Simulation summary

formula & space group & system & functional & formation energy from the elements [eV per atom] & observed \\
\hline
Ta3WNi2N & Fd-3m & - & DFT-PBEsol & -0.65 & - \\
Mn3Pd2 & Cmcm & - & r2SCAN+rVV10 & -0.39 & - \\
Te₄S₂O₁₃ & Pm, #6 & - & r2SCAN+D4 & -1.18 & - \\
Li₆TlPb₈Cl₂₄ & C2, #5 & - & HSEsol & -1.38 & - \\
Hf₂TiC₃ & P-3m1, #164 & - & DFT (r2SCAN) & -1.01 & - \\
PdGaTe₄ & P2/m, #10 & - & r2SCAN+rVV10 & -0.27 & - \\
SrY₂Al₂Ge₂Te₃ & R3m, #160 & - & r2SCAN+rVV10 & -1.05 & - \\
Be₄ZrN₄ & Cmcm, #63 & - & DFT (r2SCAN) & -1.31 & - \\
Zn₂GaTaN₄ & Pmn2₁, #31 & - & DFT (r2SCAN) & -0.68 & - \\
Ta4W18AsP & P4mm & - & DFT (r2SCAN) & -0.08 & - \\
NiMnAl₂O₆ & R3, #146 & - & r2SCAN+U & -2.51 & - \\
PaMnGe & Pnma, #62 & - & DFT (r2SCAN) & -0.43 & - \\
Na3Al2(PO4)3 & Ia-3d & - & DFT (r2SCAN) & -2.69 & - \\
CsLiO & P2₁/c, #14 & - & r2SCAN+rVV10 & -1.58 & - \\
Bi₄ZnW₃O₁₆ & Ccc2, #37 & - & DFT (r2SCAN) & -1.90 & - \\
ScSbSe3 & C2/c & - & r2SCAN+rVV10 & -1.11 & - \\
stannite-type CuZn₂GaS₄ & - & - & DFT (r2SCAN) & -0.84 & - \\
La7Cu6RhO21 & R-3 & - & DFT (r2SCAN) & -2.28 & - \\
Cs4CuCl5 & Pm & - & DFT (r2SCAN) & -1.88 & - \\
Pd₃SnGeSb & Pnma, #62 & - & DFT (r2SCAN) & -0.40 & - \\
TiWC2 & P-6m2 & - & DFT (r2SCAN) & -0.42 & - \\
rock-salt lanthanum nitride & Fm-3m, #225 & spin-unpolarized & DFT (r2SCAN) & -1.52 & LaN (Fm-3m): formation enthalpy = -299.4 kJ/mol, or -1.552 eV/atom (298 K) \\
Mg₁₅InSn₁₅BP₃₂ & P1, #1 & - & r2SCANh & -0.39 & - \\
CsCuTe & P2₁3, #198 & - & r2SCAN+rVV10 & -0.66 & - \\